Calculated properties

| Formula | Space group | Functional | Enthalpy of formation [eV per atom] |
|---|---|---|---|
| Sc4NO3 | #221 | HSE06 | -2.8 |
| CSi5 | #36 | r²SCAN | 0.3 |